Crystal & Space group & System & Theory & Remark & Result \\
\hline
SrFe2Al3 & Cmcm & - & r²SCAN with spin–orbit coupling & - & orbital contribution to the Fe magnetic moment with spins oriented along the a axis 0.057 μ_B; orbital moment μ$_{L}$ of Fe for b-axis magnetisation 0.064 μ_B \\
TiVSe$_{4}$ & #12 & - & r²SCAN with spin–orbit coupling & - & magnetocrystalline anisotropy constant 0.099 MJ/m³; MCA energy 0.079 meV per magnetic atom \\
V$_{2}$RhAu & #123 & - & r²SCAN with spin–orbit coupling & - & magnetocrystalline anisotropy constant -1.35 MJ/m³; MCA energy -0.24 meV per magnetic atom \\
LaIrGa2Al4 & P4/mmm & 193Ir Mössbauer spectrum & r²SCAN & - & quadrupole splitting ΔE$_{Q}$ of Ir 1.16 mm/s; main component V$_{zz}$ of the EFG tensor at Ir 7.52 ×10²¹ V/m²; η of the EFG at Ir 0.00 \\
SbN$_{2}$F$_{5}$ & #71 & holes & HSE06 with spin–orbit coupling & The holes are so heavy that they may hop rather than move in bands, which the calculation assumes & S at carrier concentration 1e+18 cm⁻³ and T = 600 K 845 μV/K; S at carrier concentration 1e+19 cm⁻³ and T = 600 K 647 μV/K; S at carrier concentration 1e+20 cm⁻³ and T = 600 K 448 μV/K; S at carrier concentration 1e+21 cm⁻³ and T = 600 K 246 μV/K \\
Rb2KHg3F12 & P-1 & - & r²SCAN shifted to the HSE06 gap & - & long-wavelength refractive index 1.69; high-frequency dielectric constant 2.87; 589 nm refractive index 1.32; static electronic birefringence 0.331; 589 nm birefringence 0.649; lowest photon energy with direct absorption coefficient α$_{dir}$ ≥ 1 μm⁻¹ 1.92 eV \\
Zr$_{6}$IrAs$_{2}$ & #189 & 193Ir Mössbauer resonance & r²SCAN & - & quadrupole splitting ΔE$_{Q}$ of Ir 6.43 mm/s; main component V$_{zz}$ of the EFG tensor at Ir 41.7 ×10²¹ V/m²; η of the EFG at Ir 0.00 \\
Li$_{5}$TaO$_{5}$ & #12 & W at the Ta position, at the defect's most favorable μ limit & r²SCAN with HSE06 band edges & - & formation energy (E$_{F}$ = E$_{g}$/2) -0.42 eV \\
zinc-blende Ge$_{0.5}$Si$_{0.5}$ & - & Pt at the Ge position & HSE & - & donor level (1+/0) above E$_{v}$ 0.25 eV; donor level (1+/0) below E$_{c}$ 0.85 eV; acceptor level (0/1−) above E$_{v}$ 0.75 eV; acceptor level (0/1−) below E$_{c}$ 0.35 eV \\
Na$_{2}$HgSI$_{2}$ & #63 & - & r²SCAN+rVV10 & - & main component V$_{zz}$ of the EFG tensor at Hg -70.3 ×10²¹ V/m²; η of the EFG at Hg 0.17 \\
AgMgRuF6 & P-31c & - & r²SCAN & - & mean atoms-in-molecules (AIM) charge on Ag 0.85 e; mean atoms-in-molecules (AIM) charge on Mg 1.79 e; mean atoms-in-molecules (AIM) charge on Ru 1.79 e; mean atoms-in-molecules (AIM) charge on F -0.74 e \\
Zr$_{3}$FeAl$_{3}$Sn$_{2}$ & #189 & - & r²SCAN with spin–orbit coupling & - & magnetocrystalline anisotropy constant 0.048 MJ/m³; MCA energy 0.052 meV per magnetic atom \\